Computed values

B2GP-PLYP-D3(BJ)//ωB97X-D3(BJ) gives the loss of NH2 from HfCl(NH2)3 to give HfCl(NH2)2 in the gas phase (remark: not checked against measurements) a bond strength (BDE, 0 K) of 4.64 eV.

ωB97M-V//ωB97X-D3(BJ) gives the unimolecular decomposition of SnH3(SiH3)(g) to SnH2(SiH3)(g) and H(g) (remark: not checked against measurements) a bond strength (BDE, 0 K) of 3.14 eV.

r2SCAN-D4//ωB97X-D3(BJ) predicts that the gas-phase dissociation RuH2(CO)2 → RuH2(CO) + CO (remark: not checked against measurements) has a bond strength (BDE, 0 K) of 1.91 eV.

CCSD(T)//ωB97X-D3(BJ) predicts that the unimolecular decomposition of GaH2(g) to GaH(g) and H(g) (remark: not checked against measurements) has a bond strength (BDE, 0 K) of 1.63 eV.

PBE0-D3(BJ)//ωB97X-D3(BJ) predicts that the gas-phase dissociation CH2=C=O → CH2C + O (parent molecule: ketene) (remark: not checked against measurements) has a bond strength (BDE, 0 K) of 7.50 eV.

r2SCAN-D4//ωB97X-D3(BJ) gives the gas-phase dissociation ZnMe(OAc) → Zn(OAc) + CH3 (remark: not checked against measurements) a bond strength (BDE, 0 K) of 2.92 eV.

ωB97M-V//ωB97X-D3(BJ) predicts that the gas-phase dissociation Co(C2Me2)(CO)(NO) → Co(C2Me2)(CO) + NO (C2Me2: 2-butyne) (remark: not checked against measurements; spin-contaminated) has a bond strength (BDE, 0 K) of 1.85 eV.

CCSD(T)//ωB97X-D3(BJ) predicts that the unimolecular decomposition of SeI3(g) to SeI2(g) and I(g) (remark: not checked against measurements) has a bond strength (BDE, 0 K) of 0.22 eV.